Computed values

According to r2SCAN, indium iron tantalum oxide (InFeTa₂O₈) (Cm, monoclinic) has a maximum local spin moment of 4.141 μB, a median optical transition energy of 7.219 eV and a ΔE_mix vs. C2/m InTaO₄ and C2/m FeTaO₄ of 16.33 meV per atom.
According to r²SCAN+D3(BJ), copper zirconium selenide (Cu₂ZrSe₃) (P2₁/m, monoclinic) has a V/N of 21 Å3/atom.
At the r2SCAN level, Pd-site Ni in palladium lead fluoride (PdPbF₆) (R-3m, rhombohedral) (1 in 4) shows a unit cell dimension a of 7.257 Å, a c-axis lattice parameter of 6.915 Å, a ⟨d⟩ from the doped site to its 6 NNs of 1.779 Å and a change in average atomic volume of -1.807 %.
According to PBEsol, intermetallic NiSnBi (R-3m, rhombohedral) has a formation energy from the elements of -0.1 eV/atom.
At the optPBE-vdW level, the intermetallic MnFeAl₂(110) surface (Fm-3m, cubic) (8.2 Å film) shows a net magnetic moment μ of 0.9 μB per atom.
At the BEEF-vdW level, the intermetallic LaRh₄In₆(100) surface (I-42m, tetragonal) (10.3 Å film) shows a density of states within about 0.2 eV of the Fermi energy of 0.717 states/eV per atom.
According to r2SCAN, a neutral Cu-site vacancy in copper mercury gallium selenide (CuHg₂GaSe₄) (I-42m, tetragonal) (32-atom cell, from the pure elements) has a formation energy of 0.7 eV.
According to vdW-DF-cx, Sr-site Sc in strontium titanium oxide (Sr₆TiO₈) (Fm-3m, cubic) (1 in 12) (remark: doubtful) has a total spin magnetic moment of the cell of 0.139 μB and a maximum local spin moment of 0.073 μB.
According to r2SCAN, a neutral Yb-site vacancy in ytterbium ruthenium hydride (Yb₂RuH₆) (Fm-3m, cubic) (36-atom cell, from the pure elements) has a formation energy of 7.5 eV.
According to r2SCAN, Sn substituting for As in Nb3AsSe3 (P63/m) (1 in 4) has an energy of substitution of 2.2 eV.
At the HSE06 level, intermetallic Au₅Ag (Cmmm, orthorhombic) shows a calculated electronic band gap of 0.0 eV.
At the HISS level, intermetallic YPd₆Ga₄ (P-6m2, hexagonal) shows a density of states within about 0.4 eV of the Fermi energy of 0.321 states/eV per atom.
At the vdW-DF-C09 level, a neutral Cu-site vacancy in intermetallic Pt₅Cu (Cmmm, orthorhombic) (36-atom cell, Pt-rich) (remark: doubtful: it includes the strain energy of another functional's geometry) shows a formation energy of 1.3 eV.
According to r²SCAN+D4, the (100) surface of InAlS2 (I4/mcm) (3.9 Å film) has an ionization energy of 5.8 eV.
At the r2SCAN level, the intermetallic La₄Ag₃Sn(100) surface (I4/mmm, tetragonal) (10.8 Å film) shows a specific surface energy of 0.8 J/m2.
At the r²SCAN+rVV10 level, a sheet of ZrVTe4 (P2/m) (1 layer) shows a net magnetic moment μ of 0.3 μB per atom.
At the HSE06 level, BeZnS2 (I-42d) shows a formation energy from the elements of -1.0 eV/atom.
According to BEEF-vdW, the Rb₂ZnAsH(010) surface (P2₁/m, monoclinic) (8.4 Å film) has an ionization energy of 2.7 eV.
According to PBEsol, Ge-site Ga (site 1 of 2) in Hf₃Ge₃N₈ (C2, monoclinic) (1 in 6) has an energy of substitution of 0.5 eV.
According to PBEsol, a (100)-oriented film of strontium scandium phosphide (SrScP) (about 10 Å thick (on the ordered crystal's own axes), with Y for the outermost Sc) has a density of states within about 0.2 eV of the Fermi energy of 0.845 states/eV per atom.
At the r2SCAN level, the intermetallic WCo₅(10-10) surface (P-62m, hexagonal) (3.8 Å film) (remark: doubtful) shows a specific surface energy of 2.7 J/m2.
At the PBEsol level, Cu2Ga2TeS3 (C2) shows a median optical transition energy of 4.017 eV and a ΔE_mix vs. I-42d CuGaTe₂ and I-42d CuGaS₂ of 37.23 meV per atom.
At the PET-MAD-S 1.6 (machine-learned potential) level, a (110)-oriented surface of barium tin telluride (BaSn₂Te₃) (Pmc2₁, orthorhombic) (12.3 Å film) shows a specific surface energy of 0.3 J/m2.
According to PBEsol, the intermetallic Mn₅Ir(10-10) surface (P-62m, hexagonal) (15.1 Å film) has a mean nearest-neighbor separation of 2.394 Å, a geometric slab thickness excluding atomic radii of 13.59 Å and a shortest interatomic distance d_min of 2.216 Å.